Computed values

r2SCAN+rVV10//rev-vdW-DF2 predicts that CH₃C adlayer on Al-terminated Ni₂Al₃(10-11) (cell cross-section 1.21 nm^2) (remark: not checked against measurements) has an adlayer formation energy per adsorbate at 0.8/nm², with gaseous CH₄ and H₂ as reference states of 1.01 eV, an adlayer formation energy per adsorbate at 4.1/nm², with gaseous CH₄ and H₂ as reference states of 1.18 eV, an adlayer formation energy per adsorbate at 5.0/nm², with gaseous CH₄ and H₂ as reference states of 1.46 eV, an adlayer formation energy per adsorbate at 5.8/nm², with gaseous CH₄ and H₂ as reference states of 1.66 eV and an adlayer formation energy per adsorbate at 8.3/nm², with gaseous CH₄ and H₂ as reference states of 2.13 eV.

RPBE//rev-vdW-DF2 predicts that an adlayer of Al(CH3) on Al-terminated NiAl(100) (1.0 nm² cell) (remark: not checked against measurements) has an E_form per adsorbate (mean, 1.0 nm⁻², reference states Al(s), CH₄(g), H₂(g)) of -0.44 eV, an E_form per adsorbate (mean, 2.0 nm⁻², reference states Al(s), CH₄(g), H₂(g)) of -0.38 eV, an E_form per adsorbate (mean, 4.0 nm⁻², reference states Al(s), CH₄(g), H₂(g)) of -0.22 eV, an E_form per adsorbate (mean, 6.0 nm⁻², reference states Al(s), CH₄(g), H₂(g)) of -0.02 eV, an E_form per adsorbate (mean, 7.0 nm⁻², reference states Al(s), CH₄(g), H₂(g)) of 0.11 eV and an E_form per adsorbate (mean, 8.0 nm⁻², reference states Al(s), CH₄(g), H₂(g)) of 0.26 eV.

optB88-vdW//rev-vdW-DF2 predicts that CN overlayer on RuAl(110) with both Al and Ru exposed (cell cross-section 1.01 nm^2) (remark: not checked against measurements) has an adlayer formation energy per adsorbate at 10.9 nm⁻², from CH₄(g), NH₃(g) and H₂(g) of 2.47 eV and an adlayer formation energy per adsorbate at 11.8 nm⁻², from CH₄(g), NH₃(g) and H₂(g) of 2.66 eV.

rev-vdW-DF2 predicts that an adlayer of OH on Al/Cu-terminated η2-CuAl(001) (axes b < c < a) (1.23 nm² cell) (remark: not checked against measurements) has an adlayer formation energy per adsorbate at 0.8/nm², with gaseous H₂O and H₂ as reference states of -1.44 eV.